According to r2SCAN, Li₂Ca₂Ta₃O₁₀ [I4/mmm] has a formation energy of -3.0 eV/atom.
According to r2SCAN, La₂Ir [Pnma] has a plasma frequency of 2.21 eV, an rms electron group velocity at E_F of 3.04 ×10⁵ m/s, a λ × ρ_0 of 32.1 ×10⁻¹⁶ Ω m², a minimum plasma frequency of 2.17 eV, a largest intraband plasma frequency of 2.24 eV and a product of bulk resistivity and mean free path (ρ_0λ) along the optimal axis of 31.2 ×10⁻¹⁶ Ω m².